Simulation summary

Crystal, Symmetry, Theory, Remark, ΔEf [eV/atom]
Mg2ScPt9, R-3m, MS1, doubtful: it includes the strain energy of another functional's geometry, -0.61